DFT results

## Si2As3PO14 (P1)
HSE06 results
remark: doubtful: it includes the strain energy of another functional's geometry
energy relative to the composition-weighted average of SiP2O7 and SiAs2O7 in their P21/c forms: 6.937 meV per atom